When a neutral Li interstitial (Li_i) in monoclinic YLa5O9 [Cm] (30-atom cell) is calculated with HSEsol, the computed largest spacing between adjacent energy levels near the Fermi level is 4.063 eV, the computed gap between the highest occupied and lowest unoccupied levels is 0.827 eV, the net spin magnetisation per cell is 1 μB and the largest on-site spin moment is 0.031 μB.

We ran PBE on the (11-20) surface of GeSi3 [P3m1] (7.7 Å film, hydrogen-capped) and found that its EA is 3.09 eV.

When the (100) face of orthorhombic IrAgCo [Imm2] (6.7 Å film) is calculated with PBEsol, the mean nearest-neighbor separation is 2.495 Å, the film thickness t from the outermost nuclear positions is 5.718 Å and the shortest nearest-neighbor distance is 2.369 Å.

We ran PBE on monoclinic ordered Cs1.5K0.5AgBi [Pm] and found that its mh* (harmonic average over directions) is 2.740 mₑ and its formation energy referenced to the Cmcm phases of K2AgBi and Cs2AgBi is 8.852 meV atom⁻¹.

We ran r2SCAN+D3(BJ) on a neutral missing F atom (VF) (next to 4 Ba) in tetragonal barium tetrafluorostannate (24-atom cell, from the pure elements) and found that its formation enthalpy is 6.65 eV.

When hexagonal Ge3C [P63mc] is calculated with PBE+D3 (remark: doubtful), the density of states within about 0.4 eV of the Fermi energy is 0.174 states/eV per atom.

We ran PBE+U on a neutral F interstitial in half-Heusler TiCoSb [F-43m] (24-atom cell) and found that its net spin magnetisation per cell is 1 μB and its largest on-site spin moment is 1.010 μB.

When CuS2 [Pa-3] is calculated with LDA, the density of states within about 0.4 eV of the Fermi energy is 0.453 states/eV per atom.